HSE06 gives an O atom (bonded to 1 Si at 1.63 Å, 1 Zr at 2.05 Å and 1 Hf at 2.77 Å; 4.1 Å from the defect's centre; at the interface) at an O vacancy with added 2 H (charge 0; 0.3 Å into the amorphous SiO2 from the interface) in a stack of orthorhombic Hf0.5Zr0.5O2(100) on amorphous SiO2 (remark: one small model of the interface; the alloy is an ordered stand-in; atoms move off their sites) an O IAO charge (ground state) of -0.88 e. HSE06 gives an O atom (bonded to 2 Al at 1.78 to 1.83 Å and 1 Ga at 2.17 Å; 2.5 Å from the defect's centre; 0.9 Å into the amorphous Al2O3 from the interface) at an O vacancy (charge 0; 1.0 Å into the amorphous Al2O3 from the interface) in a stack of amorphous Al2O3 on β-Ga2O3(-201) (remark: one small model of the interface; the glass has partly ordered) an O IAO charge (ground state) of -0.87 e.